TaMoCSi in R3m (+0.8% biaxial strain in the (0001) plane) was studied in PET-OMat-S (machine-learned potential), where its volume per atom equals 14 A^3/atom. Within r²SCAN, NaLiS2 in P63/mmc (ε_biax = +0.75% in the (0001) plane) is found to have a computed direct gap Eg,dir of 1.344 eV. Within PET-OMat-S (machine-learned potential), Ti2Fe4GeC in R-3m (remark: without LO-TO splitting) is found to have a highest optical phonon frequency at Γ of 345 cm⁻¹. Within r²SCAN, BaAg2O2 in I41/amd is found to have a computed direct gap Eg,dir of 2.167 eV. Within GGA-PBEsol, CuZnS2 in P-4m2 is found to have a DOS near EF (about ±0.2 eV) of 0.628 states/eV per atom, an average Fermi velocity of 3.483 10⁵ m/s, a Hill shear modulus of 23.37 GPa, a Hill Young's modulus EH of 64.31 GPa, an elastic tensor component C11 of 120.0 GPa and an elastic tensor component C12 of 57.76 GPa. HfZrTiN3 in P-3m1 (P-3m1 configuration, 33% heteroatomic pairs) was studied in r²SCAN, where its DOS near EF (about ±0.4 eV) equals 0.325 states/eV per atom. Within r²SCAN, Al2O3 (aluminum oxide) in R3m (ε_biax = +1.5% in the (0001) plane) is found to have an E(ε) − E(0) of 7.210 meV atom⁻¹ and a mean in-plane stress (negative in compression) of 8.265 GPa. Within r²SCAN, Hf2WMo3N6 in P3m1 (ε_biax = -0.75% in the (0001) plane) is found to have a DOS near EF (about ±0.4 eV) of 0.337 states/eV per atom, an E(ε) − E(0) of 2.230 meV atom⁻¹ and a mean in-plane stress (negative in compression) of -4.529 GPa. Within GGA-PBEsol, Zn3SeTe2 in P-3m1 (remark: doubtful: it includes the strain energy of another functional's geometry) is found to have a ΔHf of -0.2 eV/atom. Within r2SCAN+rVV10, VPtSi in P-62m (remark: not the ground state; doubtful: it includes the strain energy of another functional's geometry) is found to have a ΔHf of -0.7 eV/atom. Ga4TeSeS2 in P3m1 was studied in PBE+D3(BJ), where its elastic tensor component C33 equals 38.06 GPa and its elastic tensor component C44 equals 10.37 GPa. InGaAl2O6 in R3 (ε_[0001] = -1%, uniaxial) was studied in r2SCAN+D3(BJ), where its volume per atom equals 10 A^3/atom. TiMoN in I41md (ε_[100] = +1.2%, uniaxial) was studied in PET-MAD-S 1.6 (machine-learned potential), where its volume per atom equals 12 A^3/atom. Within HSE, La2Zn3Sb4 in P-43m (at 1 gigapascals) is found to have a computed band gap of 1.4 eV. YScGaN3 in P3m1 was studied in PET-OMat-S (machine-learned potential), where its ΔHf equals -1.2 eV/atom. A two-dimensional crystal of AlIn4GaTe3Se3 was studied in HSE06@PBE (remark: doubtful), where its ionization energy equals 5.9 eV.